Task: estimate the rev-vdW-DF2 result for the reaction CH3CH2OH* → CH2CH2OH* + H* on Ru(0001) precovered with 1.9 chd per nm² (1.59 nm² cell, chd: 1,3-cyclohexadiene).
Answer: C-H bond length in the transition state (breaking bond) 1.52 Å, magnitude of the TS imaginary frequency with the slab atoms held fixed 979 1/cm, q<sub>Bader</sub>(ads) at the TS -0.19 e and ZPE correction to E<sub>a</sub>,fwd -0.15 eV

Q: What does HSE06 on r2SCAN geometries give for an In atom (bonded to 4 O; 2.78 Å from the defect) at interstitial H (charge -1; as H on metal; nearest metals In at 1.9 Å, In at 2.8 Å, In at 2.8 Å, In at 3.1 Å and In at 3.5 Å) in In<sub>2</sub>O<sub>3</sub> in the amorphous state (remark: such values missed their lab check, which had only other elements; a learned potential made the glass; usually not the lowest form at this charge; the sign means little, as η is near 1)?
A: The C_Q(¹¹⁵In) is -305 MHz.

Q: What does LAK on r2SCAN geometries give for an O atom (bonded to 3 In; 3.79 Å from the defect) at interstitial H (charge -1; as H on metal; nearest metals Zn at 1.6 Å, Zn at 1.8 Å, Zn at 2.9 Å, In at 2.9 Å and In at 3.1 Å) in amorphous InZnO_x (In/Zn = 2/1) (remark: such values missed their lab check; a learned potential made the glass; usually not the lowest form at this charge)?
A: The ¹⁷O NMR quadrupolar coupling parameter C_Q is 2.37 MHz.

Q: What does DFT-r2SCAN give for O-site N complexed with O-site N in α-quartz germanium(IV) oxide in P3<sub>1</sub>21, trigonal (lowest formation energy configuration for each q) (remark: not checked against measurements)?
A: The trace of the relaxation volume tensor for q = +1, E<sub>F</sub> at the VBM is -19.8 Å3 and the defect relaxation volume in charge state +1 at E<sub>F</sub> = E<sub>CBM</sub> is -13.1 Å3.

Q: What does r2SCAN+rVV10 give for the Mo(110)/w-Al<sub>0.67</sub>Sc<sub>0.33</sub>N(0001)/Mo(110) capacitor in short circuit (8 cation planes thick, ordered alloy with zigzag chains of the rarer cation, bcc Mo strained to fit the film, abrupt single-domain model, with Ta in place of the metal of the electrode's first plane at its top interface, polarized away from the top interface, at the interface that the polarization points toward) (remark: not checked against measurements)?
A: The out-of-plane separation Δz between the film's outermost cations and the electrode's terminating plane is 2.58 Å, the buckling of the first electrode layer is 0.45 Å, the Q<sub>Bader</sub>/A of the electrode's nearer half is -3.32 e/nm², the mean Bader charge on the outermost nitrogen atoms of the film is -2.21 e and the maximum vertical offset Δz of the film's N from its outermost cations (positive toward the electrode) is -0.32 Å.

Task: estimate the r2SCAN+rVV10 result for the reaction 1/2 O2(g) → O(surface) on palladium (111) surface, bare before adsorption, with 15.3 × 10¹⁴ O atoms/cm² adsorbed (A = 0.79 nm² per surface cell) (remark: this method missed its lab check; a rebuilt layer, which a real surface needn't reach; its electronic state is in doubt; r2SCAN+rVV10's magnetism here may be an artefact).
Answer: average reaction energy from zero to this coverage -0.93 eV and ΔE<sub>r</sub> averaged over the coverage interval starting at 11.5 nm⁻² and ending at this coverage -0.77 eV

Q: What does RPBE on rescaled r2SCAN geometries give for a substrate-free layer, 1.86 nm thick, parallel to the (100) plane of ScAl in Pm-3m, cubic (11-atomic-layer slab, Al termination on both surfaces, 300 K, current ∥ [010]) (remark: not checked against measurements)?
A: The conductance per unit width in the ballistic limit is 9.61 G₀/nm, the ballistic conductance per unit area is 0.397 ×10¹⁵ S/m², the area-normalized ballistic conductance relative to bulk is 1.05 and the bulk-normalized conductivity (CRTA, same τ as bulk) is 1.05.

Q: What does ωB97M-V//ωB97X-D3(BJ) give for the gas-phase reaction HfCpCl3 + Si(OH)(OSiH3)3 → Hf(OH)Cl3 + Si(OSiH3)3(cyclo[CHCHCHCHCH]) (second reactant: a molecular model of a lone silanol; surface modeled: silica) (remark: not checked against measurements; the saddle lies below the separated products; another of the model's groups binds in the highest saddle, which may lie too low)?
A: The enthalpy of the singlet transition state relative to the separated reactants at 298 K is 104.3 kJ/mol.